Calculated properties

Crystal	Case	Functional	Remark	¹⁷O quadrupole coupling constant (C_Q) [MHz]	Quadrupole asymmetry parameter η
melt-quenched amorphous InGaZnO4 (quench rate 270 K/ps)	O atom (bonded to 1 In, 1 Ga and 1 Zn at 1.82 to 2.15 Å), pristine, quenched model 2	r²SCAN	such values missed their lab check; a learned potential made the glass; the sign means little, as η is near 1	-4.02	1